We ran r2SCAN+rVV10 on the IrAl/Zn₀.₆₇Mg₀.₃₃O/IrAl stack in short circuit ((0001)-oriented wurtzite film, Ir-terminated (001) electrodes) (N = 8 cation planes, zigzag-chain ordering of the minority cation, IrAl (CsCl type) strained to the film, sharp interfaces, monodomain, planes counted along P) (remark: not checked against measurements; the electrode is strained by up to 6.2%) and found that its mean cation Bader charge in cation plane 1 is 1.41 e, its mean cation Bader charge in cation plane 2 is 1.41 e, its mean cation Bader charge in cation plane 3 is 1.41 e, its mean cation Bader charge in cation plane 4 is 1.41 e, its mean cation Bader charge in cation plane 5 is 1.41 e and its mean cation Bader charge in cation plane 6 is 1.41 e.

We ran r2SCAN+rVV10 on a shorted capacitor of polar (Pca21) HfO2 (111) between Ru(0001) electrodes (6 cation planes thick, hcp Ru strained to fit the film, abrupt single-domain model, polarization counted from cubic fluorite, polarized from bottom to top, with one O vacancy just under cation plane 2 from the bottom (by its place in the cubic fluorite), on a site that is threefold in the bulk, one per 45 Å², neutral cell, planes counted from the interface that the polarization points away from) (remark: not checked against measurements; the defect may be spread over several sites) and found that its mean cation Bader charge in cation plane 1 is 2.50 e, its mean cation Bader charge in cation plane 2 is 2.65 e, its mean cation Bader charge in cation plane 3 is 2.66 e, its mean cation Bader charge in cation plane 4 is 2.66 e, its mean cation Bader charge in cation plane 5 is 2.66 e and its mean cation Bader charge in cation plane 6 is 2.51 e.